First-principles data

CoTi<sub>2</sub> (#139) by N12 (remark: without LO-TO splitting) -> highest-frequency Γ mode without LO–TO splitting 334 cm^-1
GeSc<sub>2</sub>S<sub>4</sub> (#160) by rVV10 (remark: without LO-TO splitting) -> highest-frequency Γ mode without LO–TO splitting 349 cm^-1